## MoOBr4 (space group #79), Cl on the O site (ClO), 1 out of 5
rVV10 results
total spin magnetic moment of the cell: 0.975 μ_B
maximum spin magnetic moment on a single atom: 0.258 μ_B

## InBiNa2Se4 (space group #10), neutral Na vacancy (VNa) (site 2 of 2), 32 atoms/cell
r2SCAN+D3(BJ) results
remark: doubtful: the moment doesn't fit the electron count, so bands are partly filled on this k-mesh
total spin magnetic moment of the cell: 0.500 μ_B
maximum spin magnetic moment on a single atom: 0.040 μ_B

## hafnium trisulfide (HfS3) (space group #11), Rh on the Hf site (RhHf), 1 out of 8
rVV10 results
total spin magnetic moment of the cell: 0.989 μ_B
maximum spin magnetic moment on a single atom: 0.134 μ_B

## WMoSeTe3 (space group P-6m2), V substituting for W (next to 6 Te), 1 in 6
rev-vdW-DF2 results
remark: doubtful: the moment doesn't fit the electron count, so bands are partly filled on this k-mesh
total spin magnetic moment of the cell: 0.621 μ_B
maximum spin magnetic moment on a single atom: 0.323 μ_B